| formula | symmetry | theory | energy of the lowest direct exciton by G0W0 and the Bethe-Salpeter equation [eV] |
|---|---|---|---|
| CuGaLi2P2 | P-4m2 | G0W0 with the Wannier-Mott model (from r²SCAN) | 1.27 |